Simulation summary

SnZnS$_{2}$ in P6$_{3}$mc; r2SCANh; net spin moment 0.00 μB/atom